Calculated properties

1. Al4BNP4 (R3m): r2SCAN meta-GGA lattice constant a 3.582 Å, lattice constant c 44.73 Å, density 2.572 g/cm³, mean distance to the nearest neighbour 2.113 Å
2. BiNbO4 (C2/c, no. 15), ε_biax = -2% in the (001) plane: HSE06 hybrid DFT calculated band gap 3.7 eV; vs observed: unstrained BiNbO4 (phase not stated): band gap 2.6 eV
3. P4SbY5 (Immm, no. 71), [010]–[001] shear strain: +2.25%: DFT-LDA density of states within about 0.2 eV of the Fermi level 0.134 states/eV per atom
4. LaRh2B2N (I4/mmm): BLYP density of states within about 0.2 eV of the Fermi level 0.169 states/eV per atom
5. TiRh2Al3 (P4/mmm), +1.5% biaxial strain in the (001) plane: r2SCAN+rVV10 volume 14 Å³/atom
6. MgN2Ti (R-3m, no. 166), external pressure of 4.5 GPa: DFT-LDA volume 9 Å³/atom
7. Cd2Pb2S3Se (R-3m, no. 166), [1-100]–[0001] shear strain: +3.6%: PET-MAD-S 1.6 (machine-learned potential) energy relative to the unstrained cell 3.307 meV/atom, shear stress 1.215 GPa
8. Pt2CuGa (I4/mmm): PET-OMAD-S (machine-learned potential) volume 14 Å³/atom
9. Ir2PdAl3 (P4/mmm): DFT (PBEsol) lowest optical phonon at the zone centre (negative if imaginary) 82.65 cm⁻¹, resistivity from phonons at 300 K (in the basal plane) 7.486 μΩ cm, resistivity from phonons at 300 K (along c) 5.479 μΩ cm, electron-phonon coupling constant λ 0.234, electrons' mean free path at 300 K 35.46 nm
10. As2Au2MgZn (P-4m2, no. 115): DFT (PBEsol) lowest optical phonon at the zone centre (negative if imaginary) -43.57 cm⁻¹
11. Au2ScSi2 (I4/mmm, no. 139): HSE06 hybrid DFT volume 18 Å³/atom
12. PbSiSn2 (P-6m2, no. 187): SevenNet-l3i5 (machine-learned potential) (remark: doubtful: it relaxed to a cell whose proportions differ from the given one's by over 8%; without LO-TO splitting) highest zone-center phonon frequency 389 cm-1
13. MnHgCl2 (C2/m), +2.4% biaxial strain in the (010) plane, other dimensions held: DFT-LDA largest spin moment on one atom 4.234 μB
14. S5TeTi3 (P31m, no. 157): rVV10 bulk modulus 36 GPa
15. GeMgO4Zn2 (Pmm2, no. 25), at the lattice parameters of MgSnZn2O4: HSE06+BSE refractive index at 589 nm with excitons 2.453
16. O4SbSc (P2/c, no. 13): vdW-DF3-opt1 (remark: doubtful) hole mass (harmonic mean over directions) 2.529 m_e
17. AlCu2Rh (P4mm, no. 99): HSE06 hybrid DFT density of states within about 0.2 eV of the Fermi level 0.258 states/eV per atom, mean Fermi velocity 7.103 10⁵ m/s
18. Ga3InO8Zn2 (R-3m, no. 166): r2SCAN meta-GGA lowest optical phonon at the zone centre (negative if imaginary) 105.7 cm⁻¹, mean electronic relative permittivity 3.966, long-wavelength refractive index (mean over directions) 1.992, birefringence (extraordinary less ordinary index) 0.034
19. CuGeP2 (I-42d, no. 122): PET-OMAD-S (machine-learned potential) volume 18 Å³/atom
20. InLuOSe2 (P4/nmm, no. 129): r2SCAN meta-GGA lowest optical phonon at the zone centre (negative if imaginary) 24.01 cm⁻¹
21. C4NbZr3 (Pmmm, no. 47): HSE06 hybrid DFT calculated band gap 0.0 eV
22. BiIn2LiS2 (I-4m2, no. 119): PET-OMat-S (machine-learned potential) bulk modulus 31 GPa
23. BaPd6Sn3Sr2 (C2/m, no. 12): r2SCAN meta-GGA calculated band gap 0.0 eV
24. Ag2SbAlS4 (I-4): DFT (PBEsol) mean electronic relative permittivity 8.489, long-wavelength refractive index (mean over directions) 2.914